When cubic tantalum tungsten oxide TaWO6 (space group Fm-3m, no. 225) is calculated with r2SCAN, the mean spins with what they induce (O) is 0.17 μB.
When rhombohedral magnesium manganese telluride MgMnTe2 (space group R3m, no. 160) is calculated with r²SCAN+rVV10, the sizes of spin moments (with spin-orbit coupling, Mn) is 4.38 μB.